DFT results

Crystal, Space group, Functional, Incompressibility [GPa], experimental value
EuCuCoP2, I-4m2, MACE-MPA-0 (machine-learned potential), 87, -
AlAsB₃P₃, "Pmm2, No. 25", PET-OMat-S (machine-learned potential), 120, -
stishovite (SiO2), P42/mnm, DFT-PBEsol, 294, "bulk modulus = 316 GPa (stishovite (rutile structure), 298 K, adiabatic)"
LiNaS₄Ta₂, "P-3m1, No. 164", DFT-PBEsol, 89, -
AlBa₂Mg₃, "R-3m, No. 166", DFT-PBEsol, 28, -
GeV₅, "Cmmm, No. 65", PET-OMat-S (machine-learned potential), 177, -
AgAsLi₂S₄, "I-42m, No. 121", DFT-PBEsol, 41, -
LaPt₂Sb₂Sr, "P-3m1, No. 164", HSE12s, 79, -
AuNi₂Zn, "I-4m2, No. 119", PET-OMat-S (machine-learned potential), 155, -
Ag₄La₃Te₈Y, "P1, No. 1", DFT-PBEsol, 42, -
SrIrZn2, R3m, SevenNet-l3i5 (machine-learned potential), 64, -
Ag₂Ga₂Y, "I4/mmm, No. 139", HSE12s, 83, -
As₂BiH₃Sr₃Zn₃, "R3, No. 146", PET-OMAD-S (machine-learned potential), 48, -
Cs₂F₄KTl, "Cm, No. 8", PET-MAD-S 1.6 (machine-learned potential), 20, -
Bi3SbP4S4, P1, rVV10, 22, -
NiPtTe₄, "C2/m, No. 12", optB88-vdW, 48, -
Ta5Cr, C2/m, DFT-PBEsol, 213, -
ordered Mg₀.₅Hg₀.₅O, "C2/c, No. 15", AM05, 92, -
LuNi4Ga, F-43m, PET-OMat-S (machine-learned potential), 144, -
As₂BeMgP₂PbSn, "P1, No. 1", SG4, 61, -
BLiO₄Sn, "I-4, No. 82", DFT-PBEsol, 81, -
LaTaN2O, Pmc21, MACE-MPA-0 (machine-learned potential), 171, -
Sc6As2PSe3, C2/m, DFT-PBEsol, 95, -
NbPt₂Rh₂TiZn₂, "C222, No. 21", SevenNet-l3i5 (machine-learned potential), 201, -